DFT results

Calculations on PtS [P42/m, No. 84] ((001)-plane biaxial strain: -0.75%) with LDA yield an elastic strain energy of 1.530 meV per atom and a mean in-plane normal stress in the tension-positive convention of -1.996 GPa.